DFT results

* Ni2AuIn (P4/mmm, #123): PET-OMat-S (machine-learned potential) (remark: without LO-TO splitting) maximum zone-center phonon frequency (no LO-TO splitting) 215 cm⁻¹
* YAl3O6 (R3, #146), +1.5% strain applied along the [0001] axis: DFT-PBEsol static εr 14.0
* HfMoS3Te (P3m1, #156), at 2 GPa: rVV10 lowest zone-center optical phonon frequency (negative if imaginary) 25.81 cm⁻¹
* CaCuP (P63/mmc): optB88-vdW (remark: doubtful: the average over energy may be far from the value at the Fermi level itself, and can even change the other way) mean density of states in a window of roughly ±0.2 eV centred on EF 0.092 states/eV per atom
* CaBiS2Br (C2/m), +3% biaxial strain in the (010) plane, other dimensions held: MACE-MPA-0 (machine-learned potential) E_strained − E_unstrained 8.148 meV/atom, mean in-plane stress σ∥ (positive = tensile) 1.353 GPa
* NaAlAsH (P63mc): GW (G0W0@HSE06) computed lowest direct band-gap energy E_dir 4.106 eV
* AuSeO3 (P21/m, #11): MACE-MPA-0 (machine-learned potential) (remark: doubtful: it relaxed to a cell whose proportions differ from the given one's by over 8%) volume 15.3 Å^3/atom
* Ba2HfPdO6 (Fm-3m, #225): DFT-PBEsol (remark: doubtful) average electron effective mass 0.42 m0
* GeC (germanium carbide) (P42/mnm, #136), using the SiC cell parameters: DFT-HSE06 computed electronic band gap 2.93 eV
* InGeGaTe3 (I4mm, #107), (100) in-plane biaxial strain of +1%: DFT (LDA) volume 26.8 Å^3/atom
* TaIn3 (I4/mmm, #139): DFT-r2SCAN lowest zone-center optical phonon frequency (negative if imaginary) 74.53 cm⁻¹
* CdGaSbTe (R3m, #160): DFT-PBEsol (remark: without LO-TO splitting) maximum zone-center phonon frequency (no LO-TO splitting) 207 cm⁻¹
* GaAl3N3As (Cm, #8): PET-MAD-S 1.6 (machine-learned potential) volume 13.2 Å^3/atom
* BaPt2As (I-42d, #122), at 1 GPa: HISS volume 27.2 Å^3/atom
* KNaYScS4 (P2/m, #10): DFT-r2SCAN density ρ 2.884 g/cc, average nearest-neighbour interatomic distance 2.757 Å, length of lattice vector a 6.780 Å, b 3.918 Å, unit-cell parameter c 7.386 Å, conventional unit-cell parameter β 108.0 °
* TaPSe (Immm): optB86b-vdW mean density of states in a window of roughly ±0.2 eV centred on EF 0.395 states/eV per atom
* Ni3InSn2 (P6/mmm), -1.5% biaxial strain in the (0001) plane: SG4 lowest zone-center optical phonon frequency (negative if imaginary) 79.77 cm⁻¹
* ScSbSe3 (P21/m, #11), +2% strain along the [100] axis, no transverse cell relaxation: PET-OMAD-S+D3(BJ) (machine-learned potential) lowest zone-center optical phonon frequency (negative if imaginary) 51.22 cm⁻¹
* BaLaAl2Ge2 (P-3m1, #164): PET-OMat-S (machine-learned potential) elastic stiffness coefficient c44 44.93 GPa, isotropic Poisson ratio (VRH) 0.200, isotropic aggregate VP 4.650 km/s, vt (polycrystal) 2.847 km/s, θD from the mean sound velocity 315.1 K
* Sc2GeC (P63/mmc, #194): DFT (LDA) mean density of states in a window of roughly ±0.2 eV centred on EF 0.294 states/eV per atom
* HgGa4As4S (R3m, #160): DFT-HSE06 volume 23.5 Å^3/atom
* BaLa2S4 (Fd-3m, #227): r2SCAN+D4 average electron effective mass 0.67 m0
* TaAgAl (I4mm, #107): WC volume 16.4 Å^3/atom
* Na3As (trisodium arsenide) (Pm-3m, #221): WC bulk modulus B 12 GPa [expt.: Na3As (β): bulk modulus 35.4 GPa]